According to MS1, the (10-10) surface of Rb2LiCrBr6 (P-3m1) (6.3 Å film) has a VBM depth below vacuum of 5.96 eV.
At the EAM (force field) level, the (11-20) surface of Cu3Al4 (R-3m) (5.6 Å film) shows a surface energy γ of 1.34 J m-2.
At the r²SCAN+rVV10 level, Al substituting for Pt in NbSnPtS6 (P3m1) (1 in 4) shows a DOS near EF (about ±0.4 eV) of 0.411 states/eV per atom.
At the r²SCAN level, cubic LaAgInGa(110) (F-43m) (film 5.0 angstroms in thickness) (remark: doubtful: the gap is so narrow that the bands may be crossed or inverted) shows a calculated Eg of 0.07 eV.
According to PBEsol, C substituting for N (next to 3 Al and 1 Ga) in In2Ga3Al2N7 (Cm) (1 in 21) has a net magnetic moment of the simulation cell (spin only) of 0.999 Bohr magnetons and a maximum local spin moment of 0.343 Bohr magnetons.
At the r²SCAN level, scheelite-type yttrium orthoarsenate shows a Hill shear modulus of 76.82 GPa, a Young's modulus E in the Hill approximation of 198.8 GPa, a C11 of 279.4 GPa, a C12 of 131.8 GPa, a C13 of 101.5 GPa and a C33 of 230.3 GPa.
According to HSE06, the (110) surface of Hf2VZn (P4/mmm) (11.6 Å film) has a calculated Eg of 0.00 eV.
At the mBEEF level, a Nb_Ta center (site 2 of 2) in rhombohedral Ta2WMoO11 (R3m) (1/4 substitution) (remark: doubtful: it includes the strain energy of another functional's geometry) shows a substitution energy of 0.47 eV.